Simulation summary

I$_{4}$LaNa in P2/m / HSE06+D3 / magnetization M: 0.00 Bohr magnetons per atom
potassium cyanide in Imm2 / r2SCAN+rVV10 / magnetization M: 0.00 Bohr magnetons per atom